First-principles data

| compound | symmetry | method | remark | ΔEf [eV per atom] |
|---|---|---|---|---|
| InAlSe3 | Cc | DFT-LDA | doubtful: it includes the strain energy of another functional's geometry | -0.6 |
| IrCuZnSn | I-4m2 | GGA-PBEsol | - | -0.1 |
| Y2IrAgC | P4/mmm | GGA-PBEsol | - | -0.6 |
| Tl2GeCl5Br | I4mm | GGA-PBEsol | - | -0.9 |
| Rb2LiIrBr6 | P-3m1 | GGA-PBEsol | - | -1.3 |
| Sr2Ru4Si3Ge | Amm2 | vdW-DF2 | - | -0.6 |
| Rh3Ge2 | P-3m1 | r²SCAN | - | -0.5 |
| ZnPt2In | Pmm2 | SevenNet-0 (machine-learned potential) | - | -0.5 |
| Cu2MgO4 | I41/amd | GGA-PBEsol | - | -1.1 |
| InSi2 | R-3m | r2SCAN+SOC | - | 0.3 |
| BeCdHg2Te4 | P-42m | DFT-LDA | doubtful: it includes the strain energy of another functional's geometry | -0.2 |
| Nb4Se3S5 | Cm | rev-vdW-DF2 | doubtful: it includes the strain energy of another functional's geometry | -1.1 |
| ordered Al0.5Ga0.5Se | Cm | SG4 | doubtful: it includes the strain energy of another functional's geometry | -0.6 |
| TiGaB | P-6m2 | DFT-LDA | - | -0.4 |
| MgLaPd2Al | I-4m2 | MS2 | - | -0.7 |
| Ti6Nb4CoPd | I4/mmm | GGA-PBEsol | - | -0.1 |